{"compound": "Al3Ru2", "space_group": "I4/mmm", "system": "Ru_i defect", "method": "PBEsol + dilute-defect thermodynamics", "remark": "not checked against measurements", "effective defect formation energy in the stoichiometric compound at low temperature [eV]": 6.06}
{"compound": "vanadium trialuminide", "space_group": "I4/mmm", "system": "Va_V defect, D0₂₂ phase", "method": "r²SCAN + dilute-defect thermodynamics", "remark": "not checked against measurements", "effective defect formation energy in the stoichiometric compound at low temperature [eV]": 1.37}
{"compound": "Rh2Si", "space_group": "Pnma", "system": "v_Rh defect, 4c rhodium site, first neighbor a silicon atom 2.39 Å away", "method": "r²SCAN + dilute-defect thermodynamics", "remark": "not checked against measurements", "effective defect formation energy in the stoichiometric compound at low temperature [eV]": 1.46}
{"compound": "LiAl3", "space_group": "Pm-3m", "system": "Li_i defect", "method": "r²SCAN + dilute-defect thermodynamics", "remark": "not checked against measurements; a host atom left its site as it relaxed", "effective defect formation energy in the stoichiometric compound at low temperature [eV]": 2.14}
{"compound": "Al3Ni5", "space_group": "Cmmm", "system": "Ni_i defect, with lattice parameters ordered a < b", "method": "PBEsol + dilute-defect thermodynamics", "remark": "not checked against measurements; a host atom left its site as it relaxed; may not be converged with the cell's size", "effective defect formation energy in the stoichiometric compound at low temperature [eV]": 3.75}
{"compound": "ZrSi2", "space_group": "Cmcm", "system": "off-center Zr on Si's site, the 4c Si site whose nearest neighbor is Si at 2.39 Å", "method": "r²SCAN + dilute-defect thermodynamics", "remark": "not checked against measurements", "effective defect formation energy in the stoichiometric compound at low temperature [eV]": 3.99}
{"compound": "AlAu", "space_group": "P21/m", "system": "v_Au defect, Au 2e site, nearest neighbor Al at 2.61 Å, β = 92°", "method": "RPBE + dilute-defect thermodynamics", "remark": "not checked against measurements", "effective defect formation energy in the stoichiometric compound at low temperature [eV]": 0.74}
{"compound": "AlZr3", "space_group": "Pm-3m", "system": "v_Zr defect", "method": "PBEsol + dilute-defect thermodynamics", "remark": "not checked against measurements", "effective defect formation energy in the stoichiometric compound at low temperature [eV]": 2.13}
{"compound": "ReAl6", "space_group": "Cmcm", "system": "v_Al defect, Wyckoff position 8e (Al)", "method": "r²SCAN + dilute-defect thermodynamics", "remark": "not checked against measurements", "effective defect formation energy in the stoichiometric compound at low temperature [eV]": 2.11}
{"compound": "Mo3Al8", "space_group": "C2/m", "system": "Al_Mo defect, Mo site with multiplicity 2 and Wyckoff letter a, axes chosen so that β = 101°", "method": "r²SCAN + dilute-defect thermodynamics", "remark": "not checked against measurements", "effective defect formation energy in the stoichiometric compound at low temperature [eV]": 3.16}
{"compound": "Zr2Si", "space_group": "I4/mcm", "system": "interstitial Zr", "method": "RPBE + dilute-defect thermodynamics", "remark": "not checked against measurements", "effective defect formation energy in the stoichiometric compound at low temperature [eV]": 6.10}
{"compound": "AlRe2", "space_group": "I4/mmm", "system": "Re_Al defect", "method": "PBEsol + dilute-defect thermodynamics", "remark": "not checked against measurements", "effective defect formation energy in the stoichiometric compound at low temperature [eV]": 1.39}
{"compound": "Al3Nb", "space_group": "I4/mmm", "system": "Al vacancy, the 2b Al site, D022 structure", "method": "r²SCAN + dilute-defect thermodynamics", "remark": "not checked against measurements", "effective defect formation energy in the stoichiometric compound at low temperature [eV]": 1.99}
{"compound": "HfAl3", "space_group": "I4/mmm", "system": "Al_Hf defect, D0₂₂ phase", "method": "RPBE + dilute-defect thermodynamics", "remark": "not checked against measurements", "effective defect formation energy in the stoichiometric compound at low temperature [eV]": 1.90}
{"compound": "Al3Zr4", "space_group": "P6/mmm", "system": "v_Al defect", "method": "r²SCAN + dilute-defect thermodynamics", "remark": "not checked against measurements", "effective defect formation energy in the stoichiometric compound at low temperature [eV]": 2.06}
{"compound": "moly disilicide", "space_group": "I4/mmm", "system": "Si_i defect", "method": "r²SCAN + dilute-defect thermodynamics", "remark": "not checked against measurements; may not be converged with the cell's size", "effective defect formation energy in the stoichiometric compound at low temperature [eV]": 5.23}
{"compound": "CaAl2", "space_group": "Fd-3m", "system": "Al_i defect", "method": "r²SCAN + dilute-defect thermodynamics", "remark": "not checked against measurements; a host atom left its site as it relaxed", "effective defect formation energy in the stoichiometric compound at low temperature [eV]": 3.13}
{"compound": "YAl3", "space_group": "P63/mmc", "system": "v_Y defect", "method": "PBEsol + dilute-defect thermodynamics", "remark": "not checked against measurements", "effective defect formation energy in the stoichiometric compound at low temperature [eV]": 1.88}
{"compound": "zirconium trialuminide", "space_group": "I4/mmm", "system": "Zr_Al defect, Al 4d site, D0_23 structure", "method": "PBEsol + dilute-defect thermodynamics", "remark": "not checked against measurements", "effective defect formation energy in the stoichiometric compound at low temperature [eV]": 1.95}
{"compound": "AlMo3", "space_group": "Pm-3n", "system": "Mo_Al defect", "method": "RPBE + dilute-defect thermodynamics", "remark": "not checked against measurements", "effective defect formation energy in the stoichiometric compound at low temperature [eV]": 1.26}
{"compound": "ditantalum silicide", "space_group": "I4/mcm", "system": "Si_i defect", "method": "RPBE + dilute-defect thermodynamics", "remark": "not checked against measurements; a host atom left its site as it relaxed", "effective defect formation energy in the stoichiometric compound at low temperature [eV]": 5.03}
{"compound": "dihafnium silicide", "space_group": "I4/mcm", "system": "v_Hf defect", "method": "r²SCAN + dilute-defect thermodynamics", "remark": "not checked against measurements", "effective defect formation energy in the stoichiometric compound at low temperature [eV]": 4.04}
{"compound": "cobalt monosilicide", "space_group": "P213", "system": "v_Si defect", "method": "RPBE + dilute-defect thermodynamics", "remark": "not checked against measurements; it's magnetic in only some functionals", "effective defect formation energy in the stoichiometric compound at low temperature [eV]": 1.47}
{"compound": "lanthanum disilicide", "space_group": "I41/amd", "system": "v_La defect", "method": "PBEsol + dilute-defect thermodynamics", "remark": "not checked against measurements", "effective defect formation energy in the stoichiometric compound at low temperature [eV]": 1.02}